First-principles data

Q: What does r2SCAN+U give for orthorhombic Cu$_3$SnO$_5$ [P2$_1$2$_1$2$_1$, #19]?
A: The density is 6.51 g/cc and the energy relative to competing phases is 70 meV/atom.

Task: estimate the r²SCAN result for hexagonal InO [P6$_3$/mmc, #194] (spin-unpolarized).
Answer: density 6.59 g/cc, cohesive energy of the solid 4.07 eV per atom and density of states at the Fermi energy 0.029 per eV per atom

Task: estimate the r²SCAN result for ZrTa2C2 [Cm].
Answer: density 11.73 g/cc, energy relative to competing phases 29 meV/atom, cohesive energy of the solid 8.16 eV per atom and density of states at the Fermi energy 0.20 per eV per atom

Q: What does r²SCAN give for monoclinic BaBi$_2$SnS$_6$ [C2/c, #15]?
A: The density is 4.68 g/cc and the cohesive energy of the solid is 3.61 eV per atom.

Task: estimate the r2SCAN+rVV10 result for rhombohedral MgNi$_2$Bi [R3m, #160].
Answer: density 8.11 g/cc, energy relative to competing phases 177 meV/atom, cohesive energy of the solid 3.52 eV per atom and density of states at the Fermi energy 0.66 per eV per atom

Q: What does r2SCAN+U give for monoclinic Fe$_3$O$_4$ [P2$_1$/m, #11]?
A: The density is 5.02 g/cc.
Experimentally, Fe3O4 (Fd-3m) has a density of 5.18 g/cm³ (298 K).

Q: What does r²SCAN give for tetragonal Co$_4$RhPt$_3$ [P4/mmm, #123]?
A: The density is 14.50 g/cc, the energy relative to competing phases is 15 meV/atom, the cohesive energy of the solid is 5.28 eV per atom and the density of states at the Fermi energy is 0.74 per eV per atom.

Q: What does r2SCAN+rVV10 give for monoclinic Ni$_2$SiTe$_4$ [C2/m, #12]?
A: The density is 6.47 g/cc, the energy relative to competing phases is 60 meV/atom, the cohesive energy of the solid is 3.71 eV per atom and the density of states at the Fermi energy is 0.20 per eV per atom.

Q: What does r2SCAN+rVV10 give for tetragonal NbCrP$_3$ [P4/nmm, #129]?
A: The density is 5.36 g/cc, the energy relative to competing phases is 178 meV/atom, the cohesive energy of the solid is 4.77 eV per atom and the density of states at the Fermi energy is 0.42 per eV per atom.

Task: estimate the r2SCAN+U result for hexagonal Fe$_3$GaRh$_2$O$_9$ [P6$_3$/mcm, #193].
Answer: density 6.07 g/cc

Task: estimate the r²SCAN result for GaTiN2 [R-3m].
Answer: density 6.34 g/cc, energy relative to competing phases 403 meV/atom, cohesive energy of the solid 5.17 eV per atom and density of states at the Fermi energy 0.40 per eV per atom

Q: What does r2SCAN+U give for ZrTi2O5 [C2/m]?
A: The density is 4.52 g/cc and the energy relative to competing phases is 82 meV/atom.

Q: What does r2SCAN+U+rVV10 give for orthorhombic SnVO$_2$ [Cmcm, #63]?
A: The density is 5.31 g/cc, the energy relative to competing phases is 144 meV/atom and the density of states at the Fermi energy is 0.28 per eV per atom.

Q: What does r²SCAN give for Rb3Y(AsO4)2 [P-3m1]?
A: The density is 4.28 g/cc, the energy relative to competing phases is 7 meV/atom and the cohesive energy of the solid is 4.70 eV per atom.

Task: estimate the r²SCAN result for Ba2HfIrO6 [P63/mmc].
Answer: density 8.55 g/cc, energy relative to competing phases 9 meV/atom, cohesive energy of the solid 6.21 eV per atom and density of states at the Fermi energy 0.21 per eV per atom

Q: What does r²SCAN give for Bi$_2$Ru$_2$O$_7$ pyrochlore?
A: The density is 8.82 g/cc, the energy relative to competing phases is 8 meV/atom, the cohesive energy of the solid is 4.59 eV per atom and the density of states at the Fermi energy is 0.24 per eV per atom.

Q: What does r2SCAN+U give for tetragonal AuCrF$_3$ [P4/mmm, #123]?
A: The density is 7.77 g/cc, the energy relative to competing phases is 676 meV/atom and the density of states at the Fermi energy is 0.22 per eV per atom.

Task: estimate the r²SCAN result for HfNb2O7 [C2/c].
Answer: density 6.44 g/cc, energy relative to competing phases 11 meV/atom and cohesive energy of the solid 7.06 eV per atom

Task: estimate the r²SCAN result for trigonal Ca$_3$RhBi$_3$ [P$\bar{3}$m1, #164].
Answer: density 6.82 g/cc, energy relative to competing phases 73 meV/atom, cohesive energy of the solid 3.41 eV per atom and density of states at the Fermi energy 0.20 per eV per atom

Q: What does r²SCAN give for monoclinic Fe$_9$Sn [C2/m, #12]?
A: The density is 8.22 g/cc, the energy relative to competing phases is 25 meV/atom, the cohesive energy of the solid is 4.50 eV per atom and the density of states at the Fermi energy is 0.56 per eV per atom.

Q: What does r²SCAN give for AlTiN2 [R-3m]?
A: The density is 4.79 g/cc, the energy relative to competing phases is 216 meV/atom, the cohesive energy of the solid is 6.03 eV per atom and the density of states at the Fermi energy is 0.32 per eV per atom.

Task: estimate the r²SCAN result for Cr3BC [Cmcm].
Answer: density 6.38 g/cc, energy relative to competing phases 54 meV/atom, cohesive energy of the solid 4.97 eV per atom and density of states at the Fermi energy 0.50 per eV per atom

Task: estimate the r²SCAN result for tetragonal ScFeC [P4$_2$/mmc, #131].
Answer: density 4.62 g/cc, energy relative to competing phases 112 meV/atom, cohesive energy of the solid 5.73 eV per atom and density of states at the Fermi energy 0.47 per eV per atom

Q: What does r²SCAN give for orthorhombic Ni$_2$Pd$_6$Sb [Immm, #71]?
A: The density is 11.01 g/cc, the cohesive energy of the solid is 4.17 eV per atom and the density of states at the Fermi energy is 0.619 per eV per atom.

Task: estimate the r²SCAN result for RbK3Na2Al2H12 [P-4m2].
Answer: density 1.96 g/cc, energy relative to competing phases 1 meV/atom and cohesive energy of the solid 2.37 eV per atom

Task: estimate the r²SCAN result for Sr2Pb2MnFeTaWO12 [Cc].
Answer: density 7.99 g/cc, energy relative to competing phases 64 meV/atom and cohesive energy of the solid 5.74 eV per atom

Task: estimate the r²SCAN result for monoclinic Eu$_2$Y$_2$Se$_5$ [C2/m, #12].
Answer: density 5.59 g/cc, energy relative to competing phases 36 meV/atom, cohesive energy of the solid 5.04 eV per atom and density of states at the Fermi energy 0.18 per eV per atom

Task: estimate the r2SCAN+rVV10 result for triclinic Zn$_2$PdIrS$_5$ [P$\bar{1}$, #2].
Answer: density 5.90 g/cc, energy relative to competing phases 139 meV/atom, cohesive energy of the solid 4.00 eV per atom and density of states at the Fermi energy 0.10 per eV per atom

Task: estimate the r²SCAN result for CoAlS3 [Pnma].
Answer: density 3.22 g/cc, energy relative to competing phases 60 meV/atom and cohesive energy of the solid 4.26 eV per atom

Task: estimate the r²SCAN result for trigonal InTiN$_2$ [P$\bar{3}$m1, #164].
Answer: density 5.59 g/cc, energy relative to competing phases 312 meV/atom and cohesive energy of the solid 4.89 eV per atom

Q: What does r2SCAN+rVV10 give for monoclinic GaTiSbO$_6$ [P2$_1$/c, #14]?
A: The density is 5.84 g/cc, the energy relative to competing phases is -3 meV/atom and the cohesive energy of the solid is 5.47 eV per atom.

Task: estimate the r²SCAN result for Sn4C [Cmcm].
Answer: density 5.09 g/cc, energy relative to competing phases 67 meV/atom, cohesive energy of the solid 4.06 eV per atom and density of states at the Fermi energy 0.08 per eV per atom